- MAX-phase Ti2GeC, (0001) facet: r2SCAN meta-GGA specific surface energy 2.6 J/m²
- YHf2Au7 in P4/nmm, (112) facet: r2SCAN meta-GGA specific surface energy 1.2 J/m²
- CaMgAl2Si2N6 in P1, (100) facet: r2SCAN meta-GGA (remark: may be polar) specific surface energy 2.2 J/m²
- PdGaSn in F-43m, (111) facet: r2SCAN meta-GGA specific surface energy 0.8 J/m²
- 2H-niobium(IV) sulfide, (0001) facet: optB86b-vdW specific surface energy 0.2 J/m²
- MgNiTa4O12 in Cmmm, (110) facet: r2SCAN meta-GGA specific surface energy 1.3 J/m²
- perovskite lanthanum lutetium oxide, (021) facet: r2SCAN meta-GGA specific surface energy 1.4 J/m²
- AcSn3 in Pm-3m, (110) surface: r2SCAN meta-GGA specific surface energy 0.6 J/m²
- V3Ge5As in C2, (20-1) facet: r2SCAN meta-GGA specific surface energy 0.9 J/m²
- VMo2Si6 in Immm, (201) facet: r2SCAN meta-GGA specific surface energy 2.4 J/m²
- Ga5Rh3GeO14 in R3, (0001) surface: r2SCAN meta-GGA specific surface energy 1.2 J/m²
- Ag2BiF5 in Pnma, (001) facet: r2SCAN meta-GGA specific surface energy 0.3 J/m²
- ZnAl2GeAs4 in I-42m, (110) surface: r2SCAN meta-GGA specific surface energy 0.8 J/m²
- Mg3Sc2Hf3O3N5 in P4/mmm, (111) surface: r2SCAN meta-GGA specific surface energy 1.6 J/m²
- SrLa2Y2Al2SiO12 in I41/acd, (110) facet: r2SCAN meta-GGA (remark: perhaps lowered by a distortion) specific surface energy 1.9 J/m²
- BaLa2NiS2 in P-3m1, (01-11) facet, without spin polarization: r2SCAN meta-GGA specific surface energy 0.7 J/m²